Simulation summary

Compound, Space group, Theory, Energy of formation [eV per atom]
monoclinic NSe₂Cl₃, P2₁/c, r2SCAN+D4, -0.06
Mn2SeS, Pmc21, r2SCAN+rVV10, -1.00
rhombohedral AlCrO₃, R3c, DFT (PBE), -2.44
monoclinic NaCaSbO₄, P2₁, DFT (r2SCAN), -2.19
orthorhombic LiFe₃O₄, Pmmn, r2SCAN+U, -1.66
LaMgAs, P63/mmc, DFT (PBE), -0.77
orthorhombic ordered Cs₀.₅Li₀.₅F, Cmcm, DFT (r2SCAN), -2.97
CaFe3O5, Cmcm, r2SCAN+U+rVV10, -2.05
rhombohedral Lu₂Mo₃O₁₂, R32, DFT (PBE), -2.54
BaMgP2Se6, P312, PBE+D3, -0.73
CaCuO(BO3), Pmma, DFT (r2SCAN), -2.01
LiTlO2, I41/amd, DFT (r2SCAN), -1.24